{"formula": "bare Ir(111)", "case": "surface Ir atom (bonded to 9 Ir, and to C of the adsorbate; 0.1 Å above the adsorbate-free surface's top heavy atom) beside intact adsorbed CF3, coverage 0.98 per nm²", "xc": "r²SCAN+rVV10", "lower end of the Ir–Ir bond-length range [angstrom]": 2.73, "length of the longest iridium–iridium bond [angstrom]": 2.78, "Ir(surface)-C(adsorbate) bond distance [angstrom]": 2.06}